Calculated properties

* CrFe₃O₆ (#155): r2SCAN+U heat of formation -1.85 eV/atom
* NpF₄ (neptunium tetrafluoride) (#97): HSE heat of formation -3.96 eV/atom
* OsRbF₆ (#148): r²SCAN heat of formation -2.42 eV/atom
* VMg₃O₄ (#123): r²SCAN heat of formation -2.77 eV/atom
* Li5Ti3O8 (F222): r²SCAN heat of formation -2.87 eV/atom
* TaGaRa₂O₆ (#225): r²SCAN heat of formation -2.89 eV/atom
* CoV2O6 (C2): r2SCAN+U heat of formation -2.10 eV/atom
* KTiF3 (Pnma): r2SCAN+U heat of formation -3.22 eV/atom